Formula; Space group; Method; Result
orthorhombic Cu3NiO6; No. 65; r2SCAN+U; "⟨V_Bader⟩(Cu) 8.3 Å^3; ⟨V_Bader⟩(Ni) 8.6 Å^3; ⟨V_Bader⟩(O) 10.7 Å^3"
La2Ir4AuSn3; P-4m2; r2SCAN; "⟨V_Bader⟩(La) 21.7 Å^3; ⟨V_Bader⟩(Ir) 24.0 Å^3; ⟨V_Bader⟩(Au) 21.3 Å^3; ⟨V_Bader⟩(Sn) 18.4 Å^3"
cubic ScRu2Ga; No. 225; r2SCAN; "occupation n_3d per Sc atom 1.8; scandium 3d band centre (filled states only, Fermi level at zero) -2.10 eV; occupation n_4d per Ru atom 7.5; ruthenium 4d band centre (filled states only, Fermi level at zero) -1.77 eV; occupation n_4s per Ga atom 1.1; gallium 4s band centre (filled states only, Fermi level at zero) -7.08 eV"
hexagonal Sc3Rh2In3; No. 189; r2SCAN; average volume per atom 20 Å3/atom
tetragonal Zr2Nb2Au; No. 139; r2SCAN; formation energy -0.3 eV atom⁻¹
tetragonal MnPt2Cu; No. 139; r2SCAN; "reflectivity (450 nm) 56 %; reflectivity (550 nm) 55 %; reflectivity (633 nm) 56 %; reflectivity (650 nm) 56 %"
CaMg4Rh; Pmma; r2SCAN; "ε2^inter(0.5 eV) 110; ε2^inter(0.75 eV) 61; ε2^inter(1 eV) 37; ε2^inter(1.25 eV) 20; ε2^inter(1.5 eV) 13; ε2^inter(2 eV) 8.5"
cubic MnNiRhAl; No. 216; r2SCAN; formation energy -0.7 eV atom⁻¹
monoclinic Ti2CoIrSb2; No. 6; r2SCAN shifted to the HSE06 gap; "theoretical offset of the absorption onset above the band gap 0.55 eV; photon energy hν at the 10 per micron onset of direct absorption 2.13 eV; direct absorption coefficient at 589 nm 9.3 per μm; η_max of an ideal 0.5 μm thick solar cell (direct transitions only) 18.4 %"
Ba2BiPtO6; Fm-3m; r2SCAN; net spin moment 0.1 μB/atom
chalcopyrite CuInTe2; -; r2SCAN+rVV10; "avg. Bader charge (Cu) 0.21 e; avg. Bader charge (In) 0.79 e; avg. Bader charge (Te) -0.50 e"
triclinic HgNiPaSe3; No. 2; r2SCAN+rVV10 shifted to the HSE06 gap; "refractive index in the long-wavelength limit 3.21; high-frequency dielectric constant 10.3; refractive index at a wavelength of 589 nm 3.02; Δn (long-wavelength limit) 0.678; birefringence at 589 nm 0.576; photon energy hν at the 1 per micron onset of direct absorption 1.22 eV"